| Crystal | Case | Theory | Remark | Result |
|---|---|---|---|---|
| Au self-diffusion along the Σ11 (113)[1-10] symmetric tilt grain boundary in fcc Au | - | r2SCAN | this method missed its lab check; may depend on the cell's width | activation energy in the easiest direction minus the bulk value -0.33 eV |
| a-Si₃N₄ surface at coverages of 4.3 nm⁻² for NH₂ and 4.3 nm⁻² for NH | etch step (*N)3Si(OH) + H2O(g) → (*N)2Si(OH)2 + *NH (H2O breaking the Si-N back bond, with a neighbouring group of the surface as the proton's relay), site: Si, initial bonds: O 1.65 Å, N 1.74 Å, N 1.75 Å, N 1.77 Å, bond broken: 1.75 Å, cell area: 1.16 nm² | r2SCAN+rVV10 | one patch of a glass that a learned potential made; one site of one small amorphous model; the surface is metastable, as it has a lower form | ZPE correction to Ea (adsorbed state → TS) -0.10 eV; ΔE_ZPE of the transition state vs. separated reactants 0.01 eV; zero-point energy term in the adsorption energy of the pre-reaction complex 0.11 eV |
| second intermediate in the aqueous cleavage of the Zn-O bond of Zn(OH)(H2O)2-OSn(OH)3 (a cluster model of an oxide of In, Ga, Zn or Sn, such as IGZO or ITO) by HF2⁻ | 3 further explicit waters, etchant at 1 mol/L, a path on which the metal first binds the new group; at this point: with the bond whole and a new group other than water on the metal | ωB97M-V/SMD//B3LYP-D4 | - | WBI(Zn–O_leaving) 0.16; IAO charge on the central Zn atom 1.58 e; q_IAO(leaving O) -0.99 e |
| two-atom system of uncharged Hg and Tl in free space | lowest state found, referenced to the free atoms | scalar-relativistic MP2 | not checked against measurements | interaction energy at a separation of 0.45 Å 8382.7 eV; interaction energy at a separation of 0.9 Å 645.7 eV; interaction energy at a separation of 1 Å 409.5 eV; interaction energy at a separation of 1.1 Å 264.8 eV |
| amorphous InGaZnO₄ quenched at 270 K/ps | random atom, defects: none | HSE06 ΔSCF on r2SCAN geometries | not checked against measurements; a learned potential made the glass | site-averaged O 1s CLS (64 sites, site BE minus mean O BE in the defect-free film) 0.04 eV; XPS binding-energy shift of O 1s from the oxygen average in the defect-free film (lowest value among 64 sites) -1.15 eV; XPS binding-energy shift of O 1s from the oxygen average in the defect-free film (highest value among 64 sites) 1.21 eV; 1σ spread of the O 1s core-level binding-energy shift over 64 sites 0.46 eV; chemical shift of the O 1s binding energy with respect to its average in the defect-free film, averaged over the 3 O atoms bound to 2 Ga and 1 Zn 0.28 eV; ΔEB(O 1s) relative to the O average in the defect-free film (mean of the 4 sites coordinated to 3 Ga) 0.42 eV |
| SiOₓ (amorphous, x = 1.5, cell formula Si₄₄O₆₆) | reaction Si-Si + HF → Si-F + H-Si of one molecule with one Si-Si bond, one bond selected for low TS energy, r = 2.33 Å, CN(attacked Si) = 2 O + 2 Si, CN(leaving Si) = 2 O + 2 Si, angles to the bond at the leaving atom 101°, 111° and 122° | transition-state theory on r2SCAN+rVV10 | not checked against measurements; the glass is a bond-switching model; may be several orders of magnitude too high; the highest of 2 saddles; no tunnelling or back reaction | log10 of the rate constant in s⁻¹ from the pre-reaction complex at 25 °C -2.1; log10(r/s⁻¹) for the per-bond rate r at 25 °C and an equilibrium gas pressure of 1 bar -2.4 |
| oxidative attack of peracetic acid on the Ge–Sn bond of GeF₃–SnH₃ (a cluster mimicking GeSn) in aqueous medium | 3 additional explicit water molecules, 1 M etchant, stepwise oxidation | ωB97M-V/SMD//B3LYP-D4 | this method missed its lab check | complexation free energy at 25 °C (reactant complex minus separated reactants) 26.0 kJ mol⁻¹; relative Gibbs free energy of Int1 (bond unbroken, 25 °C, separated reactants = 0) 22.0 kJ mol⁻¹; Gibbs energy of the second transition state relative to the separated reactants (Sn-O forms, Ge-Sn breaks and H transfer, 25 °C) 56.0 kJ/mol; G(INT2) − G(separated reactants) at 25 °C (bond cleaved, no new bond in its place) 21.9 kJ mol⁻¹; Gibbs free energy of TS3 (H transfer) relative to the separated reactants at 25 °C 44.0 kJ mol⁻¹; Gibbs energy of the third intermediate relative to the separated reactants (with the bond broken and nothing in its place, 25 °C) 14.1 kJ/mol |
| second intermediate (INT2) in Si-N bond cleavage by NH₂O⁻(aq) in silicon nitride represented by the cluster SiF₃-N(SiH₃)₂ | 3 further explicit waters, etchant at 1 mol/L, associative path; at this point: adduct | ωB97M-V/SMD//B3LYP-D4 | - | WBI(Si–N_leaving) 0.57; IAO charge on the central Si atom 1.87 e; q_IAO(leaving N) -1.30 e; Si–O Wiberg index for the newly created bond 0.57 |
| gaseous Cu(NEt2) | name: (diethylamido)copper | ωB97X-D3(BJ) | - | q_Hirshfeld(Cu) 0.36 e; Hirshfeld fragment charge q(NEt2) -0.36 e |
| pristine NiSi(010) in the Pnma setting with b as the smallest lattice parameter | surface Si atom (bonded to 4 Ni and Si, and to C of the adsorbate; 0.1 Å above the adsorbate-free surface's top heavy atom) beside reacted CF2 (split into CF (on Ni and Si) and F (on Si)), surface coverage 0.89 nm⁻² | r2SCAN+rVV10 | the thin slab distorts; the surface is metastable, as it has a lower form; other products may be lower | minimum bond distance r_min(Si–Ni) 2.32 Å; longest Si-Ni bond distance 2.41 Å; Si–Si bond length 2.55 Å; length of the Si-C bond to the adsorbed species 1.91 Å |
| gaseous Ti(CF3)(OMe)2 | name: dimethoxo(trifluoromethyl)titanium | ωB97M-V//ωB97X-D3(BJ) | not checked against measurements | adiabatic ionization potential with rearrangement of the cation 6.16 eV |
| sapphire (Al₂O₃) | point defect Oᵢ, lowest formation energy configuration for each q | r2SCAN | not checked against measurements | algebraically smallest eigenvalue of Pij, the elastic dipole tensor, in the -2 charge state with EF at the valence-band edge (positive if the crystal expands) 2.1 eV; elastic dipole tensor, middle principal component, q = -2, EF at VBM, positive if the defect expands the lattice 26.6 eV; highest principal component of the elastic dipole tensor, P_max (charge state -2, Fermi level at the valence band maximum, positive for expansion of the host) 28.6 eV |
| interstitial F in amorphous In-Ga-Zn oxide (In:Ga:Zn = 1:1:4) | at a site where it rests at charge -1 as a fluoride ion, with F bonded to Ga at 2.05 Å, In at 2.22 Å, Fermi level at the conduction band minimum, against ½F2 | HISS | a learned potential made the glass; not checked against measurements; one site in one model; includes a lasting rearrangement of the glass | E_form, charge state -1 -3.89 eV |
| Ir adatom on the (311) surface of fcc Ir | unreconstructed surface | RPBE | not checked against measurements | E_f (relative to bulk) 0.47 eV |
| Si₀.₅Ge₀.₅(100)-(2×1) with the single dangling bond of every dimer atom passivated by H | band of the bend of GeH bonded to Ge and two Si (2 modes per cell) at the reacting site after the step Si-H* + MoO2Cl2 → Si-MoO2Cl* + HCl, simulation cell of 1.2 nm² | PBEsol | not checked against measurements; one random arrangement of the alloy; the product may have lower forms; rough, from few k-points | total in-plane IR intensity per cell (both components added) 870 km/mol |
| otherwise bare Si(001)-(2×1) | reaction GaCH3* → Ga* + CH3* (decomposition of an adsorbed fragment; the group's CH3 moves to a surface Si atom that is two bonds from its site) bridging the two atoms of one dimer (Si and Si), surface supercell of 2.36 nm² | transition-state theory on r2SCAN+rVV10 | this method missed its lab check on barriers; the surface rearranged as it relaxed | log₁₀ of the first-order rate constant for crossing the barrier from the start of the path, in s⁻¹, at 400 °C 5.7; log₁₀ of the first-order rate constant for crossing the barrier from the start of the path, in s⁻¹, at 600 °C 7.2; log₁₀ of the first-order rate constant for crossing the barrier from the start of the path, in s⁻¹, at 800 °C 8.2; log₁₀ of the first-order rate constant for crossing the barrier from the start of the path, in s⁻¹, at 1000 °C 8.9 |